Simulation summary

claudetite (As2O3) (P21/c)
functional: r²SCAN+rVV10
elastic constant C46: -0.8 GPa

BiLi3O4 (No. 136)
functional: DFT (r2SCAN)
elastic constant C11: 120 GPa
elastic constant C12: 73.3 GPa
elastic constant C13: 51.0 GPa
elastic constant C33: 265 GPa
elastic constant C44: 79.1 GPa
elastic constant C66: 73.5 GPa

C12H9BrClN3O3 (Cc)
functional: r²SCAN+rVV10
elastic constant C44: 4.7 GPa
elastic constant C55: 6.9 GPa
elastic constant C66: 3.5 GPa
elastic constant C15: 0.6 GPa
elastic constant C25: 0.6 GPa
elastic constant C35: 4.3 GPa

ordered CaSe0.25S0.75 (No. 13)
functional: DFT (r2SCAN)
elastic constant C44: 47.3 GPa
elastic constant C55: 47.4 GPa
elastic constant C66: 40.9 GPa
elastic constant C15: -9.2 GPa
elastic constant C25: 9.1 GPa
elastic constant C35: 0.0 GPa

ScNa4SbO6 (No. 5)
functional: DFT (r2SCAN)
elastic constant C44: 40.4 GPa
elastic constant C55: 45.8 GPa
elastic constant C66: 75.5 GPa
elastic constant C15: 6.7 GPa
elastic constant C25: -1.5 GPa
elastic constant C35: 1.7 GPa

Cu3Ba2O6 (No. 10)
functional: DFT (r2SCAN)
elastic constant C11: 242 GPa
elastic constant C12: 33.1 GPa
elastic constant C13: 51.8 GPa
elastic constant C22: 87.3 GPa
elastic constant C23: 56.9 GPa
elastic constant C33: 172 GPa

CaMgCu4 (F-43m)
functional: DFT (r2SCAN)
elastic constant C11: 123 GPa
elastic constant C12: 67.3 GPa
elastic constant C44: 37.5 GPa

NbSrBaO4 (No. 107)
functional: DFT (r2SCAN)
elastic constant C11: 258 GPa
elastic constant C12: 66.4 GPa
elastic constant C13: 82.1 GPa
elastic constant C33: 208 GPa
elastic constant C44: 48.2 GPa
elastic constant C66: 54.5 GPa